Calculated properties

wurtzite GaN (P63mc), Ca on Ga's site next to interstitial Li, charge +1, spin 1/2, about Cs symmetry by DD-PBE0 on HSE06 geometries → combined contribution of all calcium atoms to the net spin magnetisation 0.04 electrons, combined contribution of all gallium atoms to the net spin magnetisation -0.02 electrons, combined contribution of all lithium atoms to the net spin magnetisation 0.00 electrons, combined contribution of all nitrogen atoms to the net spin magnetisation 0.97 electrons
reaction Ir(EtCp)(cod)* → Ir(cod)* + (EtCp)* on Ir(211) precovered with 7.7 CO per nm², 1.82 nm² cell, cod: 1,5-cyclooctadiene by harmonic transition-state theory on RPBE//rev-vdW-DF2 (remark: DFT didn't follow the whole path; may be too fast, as any rise to the separated fragments isn't counted; the reactant is unbound in this method, so this means little) → log10 of the forward rate constant in s⁻¹ at 200 °C -1.6, log10 of the forward rate constant in s⁻¹ at 300 °C 0.9, log10 of the forward rate constant in s⁻¹ at 400 °C 2.7
(Mg, Zr)-codoped Al0.75Sc0.25N in the rocksalt structure (2.08% and 2.08% of cation sites, respectively), stress-free, Al34Sc12ZrMgN48 SQS supercell, one configuration by HSE06 on r2SCAN+rVV10 geometries (remark: not checked against measurements) → valence-band-edge shift from the wurtzite phase, referenced to the anions 1.00 eV, E_CBM − E_CBM(wurtzite), aligned at the anions -0.99 eV
gallium vacancy near the interface of SiO2 with the (1-100) surface of GaN, 6.3 Å deep in GaN, measured from interface 1, 4-fold coordinated by N by HSE06 (remark: one site in one model; the defect moves or rebonds away from this site; a broken-symmetry spin state; this method missed its lab check) → U_eff = E(q+1) + E(q−1) − 2E(q) at q = +2 0.06 eV, U_eff = E(q+1) + E(q−1) − 2E(q) at q = +1 -0.26 eV
near-interface V_O in a HfO2/SiO2/Si(110) heterostructure, in amorphous SiO2, 1.9 Å from interface 1 with the upper Si(110) face, site coordinated by 2 Si by HSE06 (remark: one site in one model; a metastable level; a nearby site is lower; a lower state of another sort isn't counted; the defect moves or rebonds away from this site; not converged with the cell's size; this method missed its lab check) → thermodynamic transition level ε(+2/+1) relative to the Si valence band maximum 0.48 eV, CTL (+2/+1) depth below the Si CBM 0.64 eV, E(+2/+1) − EV, with EV of amorphous SiO2 4.09 eV, EC − Et (+2/+1, a-SiO2) 3.39 eV, E(+2/+1) − EV, with EV of amorphous HfO2 3.34 eV, EC − Et (+2/+1, a-HfO2) 2.22 eV
a-InGaZnO4 at a low density of 5.53 g/cm³, In atom (neighbours O at 2.07, 2.07, 2.08 and 2.10 Å; nearest metal Zn at 3.09 Å; 2.3 Å from the defect) at an O vacancy with one H 3.2 Å away (charge 0; as H on metal; the missing O was bonded to 3 In and 1 Ga; the metals nearest to the vacant site are In at 1.9 Å, Zn at 2.1 Å, In at 2.3 Å, Ga at 3.0 Å and Ga at 3.5 Å) by HSE06 on r2SCAN geometries (remark: not checked against measurements; a learned potential made the glass; this method's Ga and In couplings were 30 to 70% too small in two measured radicals; the isotropic part lacks core polarization; this form is never the stable one in HSE06) → isotropic ¹¹⁵In HFCC 464 MHz, ¹¹⁵In hyperfine interaction along the principal axis of weakest coupling 455 MHz, A_mid(¹¹⁵In) (hyperfine principal value of intermediate magnitude) 457 MHz, principal value of A(¹¹⁵In) with the largest magnitude 481 MHz
aluminum adatom on niobium (100) by RPBE (remark: the same calculation in r2SCAN+rVV10 missed its lab check on metal adatoms) → energy of adsorption from the free atom (negative for stable adsorption) -3.843 eV
elementary step H2O* → OH* + H* on C6H6-covered Mo(110) with 1.7 preadsorbed C6H6 per nm², A = 1.75 nm² by RPBE//rev-vdW-DF2 (remark: any barrier to entering the layer is left out) → TS energy vs. gas-phase reactant 0.48 eV
rearranged NH2/NH-terminated amorphous Si3N4 after adsorption of 3.4 HF/nm², removal of one surface atom as NH3(g), cell area 1.16 nm² by RPBE//r2SCAN+rVV10 (remark: not checked against measurements; a rebuilt layer, which a real surface needn't reach; an upper bound; one patch of a glass that a learned potential made; the starting surface has a lower form) → energy cost of removal at the easiest site found, with any ligands abstracted from the surface 1.01 eV
(110) surface of GaAs, initially bare, with 1.5 chlorine atoms added per square nanometer, recoil ejection of Cl from the surface, individual trajectory of chlorine recoiling perpendicularly outward from the very top of the slab, initial kinetic energy 4.538 eV, 1 Cl–Ga bond to the surface, 0 K, 1.35 nm² cell by r2SCAN molecular dynamics → normal kinetic energy of the Cl atom at 10.45 fs 3.90 eV, normal kinetic energy of the Cl atom at 22.91 fs 2.84 eV, normal kinetic energy of the Cl atom at 37.57 fs 1.96 eV, normal kinetic energy of the Cl atom at 55.09 fs 1.30 eV, normal kinetic energy of the Cl atom at 72.19 fs 0.98 eV, normal kinetic energy of the Cl atom at 99.52 fs 0.71 eV
a-SnO2, one He atom, at one cell's bottleneck, in a ring of 4 Sn and 4 O atoms, centred 1.56 Å from the nearest atom of the undisturbed glass, closest contacts He to O 1.96 Å and He to O 1.98 Å by transition-state theory on r2SCAN+rVV10 (remark: not checked against measurements; a learned potential made the glass; uncertain by an order of magnitude or more; a real film may be far more permeable) → log10(P in mol/m/s/Pa) for the given cell, dilute-gas regime, 25 °C -44.8, log10(P in mol/m/s/Pa) for the given cell, dilute-gas regime, 200 °C -33.2, log10(P in mol/m/s/Pa) for the given cell, dilute-gas regime, 400 °C -27.3
reaction 2 MoOCl4(g) + 2/3 Si3H8(g) → MoSi2(s) + MoO2Cl2(g) + 3 Cl2(g) + 8/3 H2(g) by CCSD(T) with measured sublimation enthalpies and rev-vdW-DF2's formation energy of the solid → reaction enthalpy ΔH at T = 298 K 2.64 eV
aqueous species Ga(C5H8NO2)(H2O)4²⁺, octahedral, singlet, ligand bound by 1 amine N and 1 carboxyl O; ligand, in any protonation state: L-prolinate by ωB97M-V/SMD//B3LYP-D4 with no outer waters → ε_HOMO -10.414 eV, lowest unoccupied molecular orbital (LUMO) energy (state may be diffuse) 0.263 eV, solvation free energy (continuum model) -1037.0 kJ/mol, electric dipole moment with respect to the center of mass 23.63 D
bixbyite In2O3 (Ia-3), Hf on In's site next to Mg on In's site, charge +1, spin 1/2, on the In site with 6 O at a mean 2.18 Å and the In site with 6 O at a mean 2.19 Å, about C1 symmetry, nucleus: In with 6 O at 2.12 to 2.29 Å, 2.29 Å from the atom with the most spin by HSE06 (remark: the isotropic part lacks core polarization) → ¹¹⁵In hyperfine A-tensor eigenvalue with the smallest absolute value -46.4 MHz, ¹¹⁵In A-tensor principal component (middle in magnitude) -48.1 MHz, principal ¹¹⁵In hyperfine coupling constant of largest magnitude -54.0 MHz
aqueous [Fe(C2H3N3)2(H2O)4]²⁺, octahedral, quintet, ligand bound by 2 ring N, protonated at ring N ×2; ligand, in any protonation state: 1,2,4-triazole by ωB97M-V/SMD//B3LYP-D4 with no outer waters → ε_HOMO -8.789 eV, lowest unoccupied molecular orbital (LUMO) energy (state may be diffuse) 0.515 eV, solvation free energy (continuum model) -728.9 kJ/mol, electric dipole moment with respect to the center of mass 2.53 D
amorphous mixed oxide of indium, gallium and zinc in the atomic proportions 2:1:3, O atom (bonded to 2 Ga and 2 Zn; 3.20 Å from the defect) at interstitial H (charge +1; as a hydroxyl; nearest metals Zn at 2.3 Å, Zn at 2.5 Å, Zn at 2.5 Å, Zn at 2.6 Å and Ga at 2.8 Å) by HSE06 on r2SCAN geometries (remark: such values missed their lab check; a learned potential made the glass; the sign means little, as η is near 1) → ¹⁷O quadrupolar coupling constant C_Q -2.84 MHz